Q: What does PBEsol give for a (11-22)-oriented surface of CaY₃CuAu₃Si₄ in P6₃/mmc?
A: The surface energy γ is 1.3 J/m^2.

Q: What does r²SCAN give for a (210)-oriented surface of Mo₂Ga₃ in P4/mbm (remark: perhaps lowered by a distortion)?
A: The surface energy γ is 1.1 J/m^2.

Task: estimate the r2SCAN+U result for a (110)-oriented surface of MgMnHfO₄ in P4₁22 (remark: may be polar).
Answer: surface energy γ 1.7 J/m^2

Task: estimate the r2SCAN+rVV10 result for a (110)-oriented surface of Zn₂SbI in I-42d.
Answer: surface energy γ 0.4 J/m^2

Q: What does r2SCAN+rVV10 give for a (22-3)-oriented surface of CuGaTeSe in Cc?
A: The surface energy γ is 0.6 J/m^2.

Q: What does r²SCAN give for the (20-23) surface of Zr2Co3Al in P63/mmc?
A: The surface energy γ is 2.1 J/m^2.

Q: What does r²SCAN give for a (001)-oriented surface of La₄Sc₄PS₁₀Cl in P1?
A: The surface energy γ is 0.8 J/m^2.

Q: What does r²SCAN give for a (203)-oriented surface of KPtGa₆ in P4/nmm?
A: The surface energy γ is 0.8 J/m^2.

Q: What does r²SCAN give for a (010)-oriented surface of ScMnCo in Imma?
A: The surface energy γ is 1.8 J/m^2.

Q: What does r²SCAN give for the (001) surface of MgMo2O7 in P21/c?
A: The surface energy γ is 0.2 J/m^2.

Q: What does r2SCAN+rVV10 give for the (10-1) surface of GdIn6GaSe20 in P1?
A: The surface energy γ is 0.2 J/m^2.

Task: estimate the r²SCAN result for the (10-10) surface of Ru2B in P63/mmc.
Answer: surface energy γ 2.9 J/m^2